With DFT (LDA), we obtain for Al₃B₅N₈ (Pmm2, No. 25) (pressure: 6 GPa) a calculated energy gap of 3.37 eV.

Calculations on a 2D sheet of molybdenum sulfide selenide with r²SCAN+rVV10 yield a calculated energy gap of 1.67 eV.